First-principles data

IrPdPt (P4/nmm) (double counting: fixed, kelvin: 600) was studied in r2SCAN+DMFT at 600 K with a fixed double counting, paramagnetic, where its paramagnet's gap by DMFT equals 0.0 eV, its mass enhancement by DMFT equals 1.02, its electronic heat capacity coefficient γ by DMFT, per formula unit equals 6.1 mJ/(mol K²), its paramagnet's largest lasting local moment along one axis by DMFT equals 0.04 μB and its largest instantaneous local moment along one axis by DMFT equals 0.64 μB. VCrRbO₃F₃ (P2₁/m, No. 11) (double counting: following, kelvin: 600) was studied in r2SCAN+DMFT at 600 K, paramagnetic, where its paramagnet's gap by DMFT equals 2.4 eV, its paramagnet's largest lasting local moment along one axis by DMFT equals 2.90 μB and its largest instantaneous local moment along one axis by DMFT equals 3.00 μB.